At the derived from the RPA on formation and cohesion (on PBEsol's orbitals) level, CsCl-type TiBe shows a heat of formation per weight by the RPA of 0.567 kJ/g.
According to derived from the RPA on formation and cohesion (on PBEsol's orbitals), ZrTiB4 (P6/mmm) has a heat of formation per weight by the RPA of 3.319 kJ/g.
According to derived from the RPA on formation and cohesion (on PBEsol's orbitals), YB₂C (Pbam) has a heat of formation per weight by the RPA of 1.998 kJ/g.